Simulation summary

* orthorhombic Sb2O2(CO3) (#20): r²SCAN+rVV10 frequency of the lowest Γ-point optical mode -157 cm-1, maximum zone-center phonon frequency with LO-TO splitting 1503 cm-1
* monoclinic Ca5MgP4 (#6): r²SCAN+rVV10 frequency of the lowest Γ-point optical mode 59 cm-1, maximum zone-center phonon frequency with LO-TO splitting 380 cm-1
* orthorhombic Cd(NO3)Br (#33): r²SCAN+rVV10 frequency of the lowest Γ-point optical mode 27 cm-1, maximum zone-center phonon frequency with LO-TO splitting 1486 cm-1
* monoclinic K2AgAuTe2 (#10): r²SCAN+rVV10 frequency of the lowest Γ-point optical mode 39 cm-1, maximum zone-center phonon frequency with LO-TO splitting 222 cm-1